{"formula": "Co4Cu", "sg": "R-3m", "xc": "r2SCAN", "total magnetic moment per atom [μ_B/atom]": 1.41}
{"formula": "Fe2NiB (010) surface", "sg": "Pnma, orthorhombic", "case": "9.8 Å slab", "xc": "r2SCAN", "total magnetic moment per atom [μ_B/atom]": 1.32}
{"formula": "MnFe2CoNi2", "sg": "P4mm, tetragonal", "xc": "PBEsol", "total magnetic moment per atom [μ_B/atom]": 1.11}
{"formula": "CoNi2Cu (110) surface", "sg": "P4/mmm, tetragonal", "case": "5.2 Å slab", "xc": "HSE06", "remark": "doubtful: the cells may be in different spin or electronic states, so their differences needn't come from the stated change", "total magnetic moment per atom [μ_B/atom]": 0.96}